Q: What does vdW-DF2 give for TaNbAs2 in Imm2?
A: The G_H is 75.24 GPa, the Hill-averaged Young's modulus is 190.4 GPa, the Poisson's ratio (Voigt–Reuss–Hill average) is 0.266, the longitudinal wave velocity of the polycrystalline aggregate is 5.064 km/s, the polycrystalline shear wave velocity is 2.861 km/s and the Θ_D (elastic) is 354.2 K.

Task: estimate the DFT-PBEsol result for orthorhombic Mg3VO4 in Cmmm.
Answer: G_H 121.8 GPa, Hill-averaged Young's modulus 295.5 GPa, Poisson's ratio (Voigt–Reuss–Hill average) 0.213, longitudinal wave velocity of the polycrystalline aggregate 8.954 km/s, polycrystalline shear wave velocity 5.406 km/s and Θ_D (elastic) 844.4 K

Q: What does SevenNet-0 (machine-learned potential) give for tetragonal Cs2Sr2AsSb in P4mm (remark: doubtful: it relaxed to a cell whose proportions differ from the given one's by over 8%)?
A: The G_H is 8.55 GPa, the Hill-averaged Young's modulus is 21.73 GPa, the C11 is 27.64 GPa, the C12 is 13.93 GPa, the C13 is 9.77 GPa and the C33 is 22.04 GPa.

Q: What does PET-MAD-S 1.6 (machine-learned potential) give for cubic YB12 in Fm-3m?
A: The G_H is 208.3 GPa, the Hill-averaged Young's modulus is 466.4 GPa, the C11 is 411.9 GPa, the C12 is 100.7 GPa, the C44 is 253.2 GPa and the Poisson's ratio (Voigt–Reuss–Hill average) is 0.120.